According to PBEsol+SOC, Pt7Ni (space group Fm-3m) (+2% biaxial strain in the (001) plane) (remark: doubtful) has a net magnetic moment of 0.17 μB per atom.
According to WC, ScPdCoGa (space group F-43m, cubic) (remark: not the ground state) has a net magnetic moment of 0.15 μB per atom.
According to HSE03, FrRuF6 (space group R-3m, rhombohedral) has a net magnetic moment of 0.38 μB per atom.
According to optB88-vdW+U, ScMn2Si2 (space group I4/mmm, tetragonal) (using the ErMn2Si2 cell parameters) has a net magnetic moment of 0.69 μB per atom.
According to PBEsol+SOC, SmIr2Ge2 (space group I4/mmm, tetragonal) has a net magnetic moment of 1.13 μB per atom.
At the HSE06 level, MnHgSeTe (space group Cm, monoclinic) shows a net magnetic moment of 0.00 μB per atom.
According to LDA, LiCrSe2 (space group R3m, rhombohedral) has a net magnetic moment of 0.75 μB per atom.
At the LDA+U+SOC level, CsLiMnTe2 (space group I-4m2, tetragonal) (remark: not the ground state) shows a net magnetic moment of 1.00 μB per atom.
According to r2SCAN+rVV10, NiV (space group Pm-3m) (on the lattice of MoV) has a net magnetic moment of 1.39 μB per atom.
According to r2SCAN, V3PtS3Se5 (space group P3m1, trigonal) (using the Sn3PtS3Se5 cell parameters) has a net magnetic moment of 0.30 μB per atom.
At the vdW-DF level, Ca2Mn3As2O2 (space group I-4m2) shows a net magnetic moment of 0.48 μB per atom.
According to PBEsol, CaMn2As2 (space group P-3m1) (+1% biaxial strain in the (0001) plane) (remark: not the ground state) has a net magnetic moment of 0.90 μB per atom.
According to PBEsol, FeNbF6 (space group Fm-3m, cubic) (+0.5% isotropic strain within the (001) plane) has a net magnetic moment of 0.38 μB per atom.
According to r2SCAN+D3(BJ)+SOC, TiRe3S6Te2 (space group P3m1, trigonal) has a net magnetic moment of 0.04 μB per atom.
At the r2SCAN level, Co2NiIn2 (space group R3m, rhombohedral) (using the Co2NiAl2 cell parameters) shows a net magnetic moment of 0.50 μB per atom.
According to vdW-DF-cx, HfV2PtS8 (space group C2/m, monoclinic) has a net magnetic moment of 0.16 μB per atom.
According to HSEsol, CaReF6 (space group R-3) (-1% biaxial strain in the (11-20) plane) has a net magnetic moment of 0.38 μB per atom.
According to PBEsol, Co2RhAl (space group P4/mmm, tetragonal) has a net magnetic moment of 0.85 μB per atom.
At the PBEsol level, SrCoF6 (space group R-3m, rhombohedral) (uniaxial strain ∥ [1-100]: +2.25%, transverse dimensions constant) shows a net magnetic moment of 0.12 μB per atom.
According to HSE06, TiMnAu4 (space group C2/m) has a net magnetic moment of 0.79 μB per atom.
According to PBEsol, NbVF6 (space group I4/mmm) (+1% uniaxial strain along [110], other dimensions held) has a net magnetic moment of 0.00 μB per atom.
According to mBEEF, WV4C5 (space group P-6m2, hexagonal) (using the WMo4C5 cell parameters) has a net magnetic moment of 0.37 μB per atom.
According to r2SCAN+rVV10, ZrSc2Fe3Pt6 (space group C2/m, monoclinic) has a net magnetic moment of 0.64 μB per atom.
At the PBEsol level, ErInCu4 (space group F-43m, cubic) shows a net magnetic moment of 0.45 μB per atom.
At the r2SCAN level, CaMn2NAs (space group Cmcm) shows a net magnetic moment of 0.00 μB per atom.
At the SOGGA level, GdNbO4 (space group I4_1/amd, tetragonal) (using the GdVO4 cell parameters) shows a net magnetic moment of 1.17 μB per atom.
At the optPBE-vdW level, MnAl (space group Pm-3m) (+0.8% biaxial strain in the (110) plane) shows a net magnetic moment of 0.93 μB per atom.
At the HSE06 level, MnPtNi4 (space group Cmmm, orthorhombic) (+1.5% axial strain in the [100] direction) shows a net magnetic moment of 1.33 μB per atom.
At the r2SCAN+rVV10 level, TiNiIn (space group P6_3/mmc, hexagonal) (using the TiPtIn cell parameters) shows a net magnetic moment of 0.29 μB per atom.
According to LDA, Ni2AuCu (space group Cmmm, orthorhombic) has a net magnetic moment of 0.06 μB per atom.
At the r2SCAN level, Ga2FeAsS3 (space group Cm) (on the lattice of Ga2AlAsS3) shows a net magnetic moment of 0.71 μB per atom.
According to r2SCAN+rVV10, ZrVSe2Te2 (space group P2/m) (on the lattice of ZrHfSe2Te2) has a net magnetic moment of 0.21 μB per atom.